First-principles data

Compound, Space group, Theory, Remark, Result
Pd3B(001) [Pnma]/Cu2S(100) [P43212], -, r2SCAN+rVV10, this method failed a lab check: work of separation, work of separation 1.54 J/m²
Hf2S, P63/mmc, r2SCAN, -, bulk modulus 140 GPa